When Sc3AsSe2 [C2/m, #12] is calculated with PET-MAD-S 1.6 (machine-learned potential), the volume is 20.5 Å³ per atom.